Computed values

PET-OMAD-S (machine-learned potential) predicts that the (101) surface plane of copper gallium telluride (CuGa<sub>2</sub>Te<sub>4</sub>) (I-42m) (d<sub>slab</sub> = 10.3 Å) has a surface energy σ of 0.4 J/m². DFT (LDA) predicts that the intermetallic BaSr<sub>4</sub>Ca<sub>8</sub> (100) surface (C2/m) (d<sub>slab</sub> = 18.9 Å) (remark: doubtful: it includes the strain energy of another functional's geometry) has a surface energy σ of 0.8 J/m². r2SCAN+SOC gives the La<sub>3</sub>NTeSe (010) surface (P2<sub>1</sub>/m) (d<sub>slab</sub> = 4.2 Å) (remark: doubtful: it includes the strain energy of another functional's geometry) a surface energy σ of 0.7 J/m². BEEF-vdW gives the intermetallic Zr<sub>8</sub>Au (100) surface (I4/mmm) (d<sub>slab</sub> = 4.8 Å) (remark: doubtful: it includes the strain energy of another functional's geometry) a surface energy σ of 1.9 J/m². vdW-DF3-opt1 gives the (10-10) surface of PdNiSn2 (P-3m1) (13.9 Å film) (remark: doubtful: it includes the strain energy of another functional's geometry) a surface energy σ of 1.2 J/m². WC predicts that the (001) surface plane of barium palladium germanide (BaPdGe) (P2<sub>1</sub>3) (d<sub>slab</sub> = 6.7 Å) (remark: doubtful: it includes the strain energy of another functional's geometry) has a surface energy σ of 1.0 J/m². DFT (r2SCAN) predicts that the intermetallic TiCu<sub>2</sub>Al<sub>4</sub> (11-20) surface (R3m) (d<sub>slab</sub> = 4.2 Å) has a surface energy σ of 1.4 J/m². DFT (r2SCAN) gives the ordered Mg<sub>0.4</sub>Cd<sub>0.6</sub>S<sub>0.8</sub>Se<sub>0.2</sub> (010) surface (Imm2) (d<sub>slab</sub> = 8.2 Å) a surface energy σ of 0.5 J/m². r2SCAN+SOC predicts that the (100) surface of LaAgZn2 (Pnma) (10.5 Å film) (remark: doubtful: it includes the strain energy of another functional's geometry) has a surface energy σ of 1.1 J/m². r2SCAN+D3(BJ) gives the intermetallic ZrRhCuIn (110) surface (F-43m) (d<sub>slab</sub> = 4.5 Å) a surface energy σ of 1.9 J/m². DFT-PBEsol predicts that the intermetallic YbNiAl (10-10) surface (P-62m) (d<sub>slab</sub> = 5.7 Å) has a surface energy σ of 1.4 J/m². rMS-RPBEl predicts that the (010) surface plane of hafnium niobium vanadium nitride (Hf<sub>2</sub>NbVN<sub>4</sub>) (Cm) (d<sub>slab</sub> = 4.7 Å) (remark: doubtful: it includes the strain energy of another functional's geometry) has a surface energy σ of 2.5 J/m². SG4 predicts that the intermetallic CaMg<sub>2</sub>Y<sub>3</sub> (110) surface (P4/mmm) (d<sub>slab</sub> = 5.3 Å) (remark: doubtful: it includes the strain energy of another functional's geometry) has a surface energy σ of 0.9 J/m². DFT (r2SCAN) gives the (110) surface of V4MnAl (P4/mmm) (4.2 Å film) a surface energy σ of 2.5 J/m². r2SCAN+SOC gives the W<sub>2</sub>MoGe<sub>2</sub>Si<sub>4</sub> (110) surface (I4mm) (d<sub>slab</sub> = 6.9 Å) (remark: doubtful: it includes the strain energy of another functional's geometry) a surface energy σ of 2.1 J/m². Experimentally, TiO2 (rutile, P42/mnm) has a mean surface energy of 2.2 J/m² (calorimetry). hybrid DFT (HSE06) gives the (100) surface of ramsdellite TiO2 (Pnma) (14.1 Å film) (remark: doubtful: it includes the strain energy of another functional's geometry) a surface energy σ of 0.5 J/m². vdW-DF3-opt2 predicts that the intermetallic Ca<sub>4</sub>Ir (001) surface (I4<sub>1</sub>/amd) (d<sub>slab</sub> = 8.1 Å) (remark: doubtful: it includes the strain energy of another functional's geometry) has a surface energy σ of 0.6 J/m². DFT (r2SCAN) predicts that the (10-10) surface plane of iridium palladium telluride (IrPd<sub>2</sub>Te<sub>6</sub>) (P-31m) (d<sub>slab</sub> = 12.3 Å) has a surface energy σ of 0.6 J/m². PET-OMat-S (machine-learned potential) gives the (100) surface plane of cerium osmium silicide (CeOsSi<sub>3</sub>) (I4mm) (d<sub>slab</sub> = 8.3 Å) a surface energy σ of 1.4 J/m². DFT (r2SCAN) predicts that the (001) surface plane of bismuth selenide (Bi<sub>5</sub>Se<sub>8</sub>) (F-43m) (d<sub>slab</sub> = 17.9 Å) has a surface energy σ of 0.2 J/m². r2SCAN+D3(BJ)-ATM gives the ordered In<sub>0.25</sub>Al<sub>0.75</sub>P<sub>0.75</sub>As<sub>0.25</sub> (010) surface (Cm) (d<sub>slab</sub> = 6.0 Å) a surface energy σ of 1.1 J/m². DFT-PBEsol predicts that the ordered GaP<sub>0.5</sub>Sb<sub>0.5</sub> (010) surface (Cm) (d<sub>slab</sub> = 8.2 Å) has a surface energy σ of 0.6 J/m². MS0 predicts that the intermetallic NbW<sub>3</sub>Mo<sub>2</sub> (110) surface (Imma) (d<sub>slab</sub> = 8.1 Å) (remark: doubtful: it includes the strain energy of another functional's geometry) has a surface energy σ of 3.7 J/m². LDA (VWN) predicts that the B2 MgTb (110) surface (d<sub>slab</sub> = 8.0 Å) (remark: doubtful: it includes the strain energy of another functional's geometry) has a surface energy σ of 1.0 J/m².